{"formula": "SrSO3", "sg": "R3m", "xc": "r²SCAN+rVV10", "volume per atom [Å3/atom]": 15}
{"formula": "RbAgCrO4", "sg": "P31c", "xc": "DFT-r2SCAN", "volume per atom [Å3/atom]": 18}
{"formula": "USbS", "sg": "I4/mmm, tetragonal", "xc": "DFT-PBE", "calculated density [g/cc]": 9.27, "E_compound − E_competing phases [meV per atom]": 50, "cohesion energy [eV per atom]": 4.89, "DOS at EF [per eV per atom]": 1.44}
{"formula": "K₂Cu₂HfSe₄", "sg": "C2/m, monoclinic", "xc": "DFT-HSE06", "calculated energy gap [eV]": 0.7}